Simulation summary

* amorphous 3:2:1 indium-gallium-zinc oxide, O atom (bonded to 1 In, 1 Ga and 1 Zn; 2.95 Å from the defect) at interstitial H (charge -1; as H on metal; nearest metals Zn at 1.6 Å, In at 1.9 Å, In at 2.8 Å, Ga at 3.1 Å and In at 3.4 Å): LAK on r2SCAN geometries (remark: such values missed their lab check; a learned potential made the glass; usually not the lowest form at this charge; includes a lasting rearrangement of the glass) ¹⁷O quadrupole coupling C_Q (eQV_zz/h) 5.08 MHz